First-principles data

Task: estimate the ωB97X-D3(BJ) result for the formation of Ga(C2H4)(C2H5)2 and CH4 from Ga(C2H5)3 and CH3 via gas-phase abstraction.
Answer: charge on Ga in the first product from Hirshfeld population analysis 0.42 e, distance between the newly bonded C and H atoms in the second product 1.10 Å, C-H Mayer BO (bond formed, product 2) 1.00 and C Hirshfeld charge (product 2) -0.17 e